Simulation summary

compound  space group  case  method  computed min. direct gap [eV]
CdInSbSe  -  (11-20) film, about 9 Å thick (on the ordered crystal's own axes), with As for the outermost Sb  LDA  0.994
ordered Cs0.5K0.5C(010)  Pnma  film 8.8 angstroms in thickness  HISS  3.833
2H-CuO2Y(11-20)  -  film 3.5 angstroms in thickness  r2SCAN  2.682
Mg2O8P2Sr(10-11)  P-3  film 7.8 angstroms in thickness  rMS-RPBEl  4.943